DFT results

Calculations on boron substituting for silicon at the Σ5 (310)[001] symmetric tilt grain boundary in fluorite NiSi2 (Si-site substitution, d = 1.8 Å from the GB plane, GB area per solute 0.92 nm²) with r²SCAN (remark: not checked against measurements) yield a segregation energy relative to a substitutional site in bulk NiSi2 (negative = favorable segregation) of -0.27 eV.